First-principles data

DFT-r2SCAN gives SrRhBN (P4/nmm, #129) a Rh 4d orbital occupancy per atom of 8.3, an occupied Rh 4d band centre relative to E_F of -2.09 eV, a B 2p orbital occupancy per atom of 2.0, an occupied B 2p band centre relative to E_F of -3.99 eV, a N 2p orbital occupancy per atom of 4.4 and an occupied N 2p band centre relative to E_F of -2.81 eV.
DFT-r2SCAN predicts that V3NiP2 (Pmc21, #26) has a V 3d orbital occupancy per atom of 4.1, an occupied V 3d band centre relative to E_F of -2.26 eV, a Ni 3d orbital occupancy per atom of 8.8, an occupied Ni 3d band centre relative to E_F of -2.90 eV, a P 3p orbital occupancy per atom of 3.8 and an occupied P 3p band centre relative to E_F of -5.38 eV.
DFT-r2SCAN gives Y4BSeS2 (I-4m2, #119) an Y 4d orbital occupancy per atom of 2.0, a B 2p orbital occupancy per atom of 2.6, an occupied B 2p band centre relative to E_F of -1.17 eV, a Se 4p orbital occupancy per atom of 4.6, an occupied Se 4p band centre relative to E_F of -5.02 eV and a S 3p orbital occupancy per atom of 4.7.
DFT-r2SCAN predicts that La6C2NF3 (C2/m, #12) has a La 5d orbital occupancy per atom of 1.8, an occupied La 5d band centre relative to E_F of -2.31 eV, a La 4f orbital occupancy per atom of 0.2, an occupied La 4f band centre relative to E_F of -2.37 eV, a C 2p orbital occupancy per atom of 3.0 and an occupied C 2p band centre relative to E_F of -1.88 eV.
DFT-r2SCAN predicts that Sr2Rh5Zn12 (R-3m, #166) has a Rh 4d orbital occupancy per atom of 8.7, an occupied Rh 4d band centre relative to E_F of -2.46 eV, a Zn 3d orbital occupancy per atom of 10 and an occupied Zn 3d band centre relative to E_F of -7.46 eV.
r2SCAN+rVV10 gives CuZn2SbSe4 (I-42m) a Sb 5p orbital occupancy per atom of 2.5, a Se 4p orbital occupancy per atom of 4.9 and a normalized first moment of the occupied Se 4p projected density of states about the VBM of -3.78 eV.
DFT-r2SCAN gives SrCaNi2As2 (P-3m1) a Ni 3d orbital occupancy per atom of 9.0, an occupied Ni 3d band centre relative to E_F of -1.48 eV, an As 4s orbital occupancy per atom of 1.7, an occupied As 4s band centre relative to E_F of -11.06 eV, an As 4p orbital occupancy per atom of 4.4 and an occupied As 4p band centre relative to E_F of -3.09 eV.
DFT-r2SCAN predicts that ordered Ba0.5Sr0.5Al (Amm2, #38) has a Ba 5p orbital occupancy per atom of 6.0, an occupied Ba 5p band centre relative to E_F of -13.97 eV, an Al 3p orbital occupancy per atom of 2.9 and an occupied Al 3p band centre relative to E_F of -1.39 eV.